Simulation summary

- Ag2ZnSiO4 (Pc), bands: hse06, direction: fastest, kelvin: 600, field: 100, length: 50, screening: 0.01: ensemble Monte Carlo (on r2SCAN's valleys corrected by HSE06, with an input set by hand) (remark: with an input chosen by hand) average electron velocity over the first 50 nm at 100 kV/cm and 600 K 2.18 10⁷ cm/s, electron mobility parallel to the electric field at 600 K (Monte Carlo) 550 cm² V⁻¹ s⁻¹